First-principles data

We ran HISS on the tetragonal CaScAu4(101) surface in P4/mmm, No. 123 (13.3 Å film) and found that its work function is 4.19 eV. We ran SevenNet-l3i5 (machine-learned potential) on tetragonal GdScSi in I4/mmm, No. 139 and found that its ΔEf is -0.67 eV/atom. We ran SevenNet-l3i5 (machine-learned potential) on neutral Se on the W site (next to 4 S and 2 Se) in orthorhombic NbW3S2Se6 in Imm2, No. 44 (24-atom cell, from the pure elements) (remark: doubtful: it includes the strain energy of another functional's geometry) and found that its formation energy E_f is 4.35 eV. When the (100) surface of Sc3Pd2 in P4/mbm (7.3 Å film) is calculated with MS1, the D(E) averaged from about 0.2 eV below to about 0.2 eV above EF is 1.079 states/eV per atom. We ran r²SCAN on a neutral Pt monovacancy (site 3 of 5) in tetragonal Pt12Pd3Ga in P4/mmm, No. 123 (32-atom cell) and found that its D(E) averaged from about 0.4 eV below to about 0.4 eV above EF is 1.197 states/eV per atom. We ran r²SCAN on an As substitutional on Si in orthorhombic ZnSiO3 (zinc metasilicate) in Ibam, No. 72 (1 in 8) and found that its theoretical highest occupied to lowest unoccupied eigenvalue gap is 1.276 eV. We ran HSE on a Te substitutional on P (site 2 of 2) in orthorhombic MgP2 in Pna21, No. 33 (1 in 16) and found that its theoretical largest spacing between adjacent energy levels near the Fermi level is 1.049 eV and its theoretical highest occupied to lowest unoccupied eigenvalue gap is 0.000 eV. When the trigonal Cs3RbK2Sb2(11-20) surface in P3m1, No. 156 (9.2 Å film) is calculated with HSE, the electron affinity χ is 2.21 eV. We ran r²SCAN on a neutral Zn vacancy (next to 2 Se and 2 Te) in Hg3Zn2Se2Te3 in Cm (30-atom cell, from the pure elements) and found that its formation energy E_f is 2.11 eV. We ran rVV10 on a 2D sheet of monoclinic PtS2Cl2 in C2/m, No. 12 (2 layers) and found that its IP is 7.02 eV. We ran r²SCAN on a neutral Rh vacancy (site 1 of 3) in Sr2Rh4Sn3Bi in P-4m2 (30-atom cell, from the pure elements) and found that its formation energy E_f is 0.86 eV. We ran GGA-PBEsol on a neutral Na monovacancy in tetragonal Na4UO5 in I4/m, No. 87 (40-atom cell) and found that its mean radial shift ⟨Δr⟩ of the defect's first neighbours (negative if inward) is 0.102 Å and its maximum host-atom displacement Δr_max is 0.155 Å. When a neutral Br vacancy in RbGeSbBr6 in P312 (27-atom cell, from the pure elements) is calculated with GGA-PBEsol, the formation energy E_f is 2.19 eV. We ran r²SCAN on a Pb substitutional on Sb in cubic PdNiSb in F-43m, No. 216 (1 in 8) and found that its substitutional energy is 0.74 eV. When the tetragonal Ti2Pd2InBi(110) surface in I-42d, No. 122 (6.6 Å film) is calculated with r²SCAN, the work function is 4.11 eV. We ran r²SCAN on the tetragonal RuCuAl3(110) surface in I4mm, No. 107 (8.8 Å film) and found that its average nearest-neighbor distance is 2.527 Å, its vertical distance between the film's topmost and bottommost nuclei is 6.841 Å and its minimum nearest-neighbour distance is 2.457 Å.